Calculated properties

Formula & Symmetry & Functional & Real part of the dielectric function at 633 nm & Imaginary part of the dielectric constant at a wavelength of 633 nm \\
\hline
ScCuZn2 & Fm-3m & r2SCAN & -5.8 & 15 \\
BaMg6Zn2 & P4/mmm & r2SCAN & -16 & 18 \\
sodium thallide & Cmcm & r2SCAN & -13 & 6.8 \\
Ba2Ag4SnBi3 & P-4m2 & r²SCAN+rVV10 & 6.2 & 13 \\
CaAl2Ge2 & P6_3/mmc & r2SCAN & 20 & 7.4 \\
CoNi & Pmma & r2SCAN & -17 & 32 \\
Ca2Pd3Pt & R-3m & r2SCAN & -8.8 & 15 \\
SrBi3 & Pm-3m & r²SCAN+rVV10 & -22 & 18 \\
Li3Pd4Ge & I4/mmm & r2SCAN & -6.4 & 16 \\
SrCaGaSn & Amm2 & r2SCAN & 6.0 & 19 \\
NiPd2Ge4 & R-3m & r2SCAN & -5.5 & 20 \\
YZr2Ir3 & P4/mmm & r2SCAN & -0.17 & 17 \\
WRh2Pd & Pmmn & r2SCAN & 14 & 36 \\
La3Ru2Cu2Ge4 & Immm & r2SCAN & 6.4 & 17 \\
Ba5Pt5Zn2 & C2/m & r2SCAN & 2.5 & 12 \\
Hf2CoB2 & Cmmm & r2SCAN & 7.0 & 13 \\
V2Co2Pt & P4/mbm & r2SCAN & 16 & 41 \\
NiCuGaAl & F-43m & r2SCAN & 5.1 & 27 \\
Sc2Zn7 & Cmcm & r2SCAN & -5.3 & 26 \\
YPt3As & I4mm & r2SCAN & -3.4 & 16 \\
La4PtSe2S & P2/m & r²SCAN+rVV10 & -0.76 & 4.5 \\
Mg2PdAg & Fm-3m & r2SCAN & -12 & 2.8 \\
Ta5Zn & P4/mmm & r2SCAN & -6.1 & 22 \\
Ba7Al13 & P-3m1 & r2SCAN & 0.29 & 20 \\